Task: estimate the r2SCAN result for a neutral Si vacancy (site 8 of 8) in Si2CGe [Cm] (48-atom cell).
Answer: density of electronic states g(E) within roughly 0.4 eV on either side of the Fermi level 0.141 states/eV per atom

Task: estimate the SCAN+rVV10 result for Sc2IrPtIn4 [Amm2].
Answer: density of electronic states g(E) within roughly 0.4 eV on either side of the Fermi level 0.424 states/eV per atom

Q: What does SOGGA give for V substituting for W (site 3 of 4) in Cr3W4CN6 [P3m1] (25% V)?
A: The density of electronic states g(E) within roughly 0.4 eV on either side of the Fermi level is 0.576 states/eV per atom.

Q: What does SCAN+rVV10 give for a neutral Al-on-La antisite in La2Ag3GaAl4 [P-4m2] (30-atom cell)?
A: The density of electronic states g(E) within roughly 0.4 eV on either side of the Fermi level is 0.421 states/eV per atom.

Q: What does r2SCAN give for neutral Pd_Ti (site 3 of 3) in Ti-Pd compound Ti5Pd3 [P4/mmm, no. 123] (32-atom supercell)?
A: The density of electronic states g(E) within roughly 0.4 eV on either side of the Fermi level is 0.991 states/eV per atom.

Task: estimate the r2SCAN+SOC result for neutral V_Cu (next to 8 Al and 3 Ru) in Ru-Co-Cu-Al compound RuCoCu2Al6 [P3m1, no. 156] (40-atom supercell).
Answer: density of electronic states g(E) within roughly 0.4 eV on either side of the Fermi level 0.403 states/eV per atom

Q: What does r2SCAN+rVV10 give for Y2NiAl4Si2 [I4/mmm]?
A: The density of electronic states g(E) within roughly 0.4 eV on either side of the Fermi level is 0.306 states/eV per atom.

Task: estimate the HSE06 result for hafnium titanium tantalum nitride (Hf3Ti2TaN6) [C2/m, no. 12].
Answer: density of electronic states g(E) within roughly 0.4 eV on either side of the Fermi level 0.319 states/eV per atom

Q: What does r2SCAN give for neutral H_i in manganese ruthenium arsenide (MnRu2As) [Fm-3m, no. 225] (32-atom supercell)?
A: The density of electronic states g(E) within roughly 0.4 eV on either side of the Fermi level is 0.486 states/eV per atom, the spin polarization near the Fermi level is 86.68 %, the total magnetic moment per cell is 33 μ_B and the maximum site-projected spin moment is 3.720 μ_B.

Task: estimate the HSE06 result for Ga_Zn (next to 4 Hf, 4 Y and 3 Zn) in Y-Hf-Zn compound Y2Hf3Zn2 [R3m, no. 160] (1/8 substitution).
Answer: density of electronic states g(E) within roughly 0.4 eV on either side of the Fermi level 0.544 states/eV per atom

Task: estimate the r2SCAN+SOC result for lanthanum yttrium arsenide (LaY5As6) [C2/m, no. 12].
Answer: density of electronic states g(E) within roughly 0.4 eV on either side of the Fermi level 0.080 states/eV per atom

Q: What does HSE06 give for Ba_Ca (12-fold site) in Ca-Zn-Ga compound Ca3Zn2Ga9 [C2/m, no. 12] (1/6 substitution)?
A: The density of electronic states g(E) within roughly 0.4 eV on either side of the Fermi level is 0.301 states/eV per atom.